Computed values

MgCo2 (Fd-3m) was studied in DFT (r2SCAN), where its atomic volume equals 13 Å³ per atom.